{"formula": "amorphous InGaO_x (In/Ga = 1/5)", "case": "Ga atom (neighbours O at 1.84, 1.90 and 1.90 Å; H at 1.53 Å; nearest metal Ga at 3.00 Å; 1.53 Å from the defect) at interstitial H (charge -1; as H on metal; nearest metals Ga at 1.5 Å, Ga at 2.7 Å, Ga at 2.9 Å, In at 3.2 Å and Ga at 3.3 Å)", "xc": "LAK on r2SCAN geometries", "remark": "such values missed their lab check; a learned potential made the glass; usually not the lowest form at this charge; includes a lasting rearrangement of the glass", "quadrupole coupling C_Q of ⁷¹Ga [MHz]": -28.6, "field-gradient asymmetry η": 0.66}